First-principles data

- gallium diffusion in bulk face-centered cubic copper: PBEsol (remark: the same calculation in r2SCAN missed its lab check) activation energy for migration of the Ga–vacancy pair on Cu sites 0.84 eV